First-principles data

trigonal MgCd2SSe2 (space group P3m1, trigonal), (11-20) face, 7.8 Å thin film | DFT (r2SCAN) | electron affinity 3.96 eV
tetragonal La2Zr2O5Te2 (space group I4/mmm, tetragonal), (1 0 1) face, 8.1 Å thin film | r2SCAN+D3(BJ)-ATM | electron affinity 1.83 eV
trigonal InGeS3 (space group P-31m, trigonal), sheet, 2-layer | HSE06+D3 | electron affinity 4.33 eV
trigonal MnPd2O6 (space group P-31m, trigonal), sheet, 2-layer | HSE12 | electron affinity 6.08 eV
HgS (space group P42/mnm), (110) surface, 12.7 Å film | hybrid DFT (HSE06) | electron affinity 4.96 eV
Cd3SSeTe (space group Cc), (010) surface, 7.5 Å film | r2SCAN+D4 | electron affinity 4.03 eV
monoclinic CoTeBr (space group C2/m, monoclinic), sheet, 1-layer | r2SCAN+rVV10 | electron affinity 4.39 eV
CsKS (space group P4/nmm), (100) surface, 12.6 Å film | HSEsol | electron affinity 1.05 eV
monoclinic ordered ZrS1.75Se0.25 (space group Cm, monoclinic), sheet, 1-layer | DFT-LDA | electron affinity 5.55 eV
monoclinic Mg2ZnN2 (space group C2/m, monoclinic), (1 0 0) face, 4.6 Å thin film | r2SCAN+D3(BJ)-ATM | electron affinity 4.04 eV
cubic SrAgBi (space group F-43m, cubic), (1 1 0) face, 5.0 Å thin film | r2SCAN+D3(BJ) | electron affinity 2.78 eV
trigonal SrBi2O6 (space group P-31m, trigonal), (11-20) face, 5.6 Å thin film | optB88-vdW | electron affinity 6.49 eV
monoclinic Ge3Se2Te (space group P21/m, monoclinic), (0 1 0) face, 10.1 Å thin film | DFT (r2SCAN) | electron affinity 4.32 eV
tetragonal ordered Ga0.2Al0.8N (space group I-4, tetragonal), (1 0 0) face, 7.0 Å thin film | hybrid DFT (HSE06) | electron affinity 4.84 eV
FrInO2 (space group I-42d), (110) surface, 6.7 Å film | hybrid DFT (HSE06) | electron affinity 2.47 eV
monoclinic Ba2SiO2S2 (space group P21/m, monoclinic), (0 1 0) face, 12.1 Å thin film | DFT (r2SCAN) | electron affinity 1.88 eV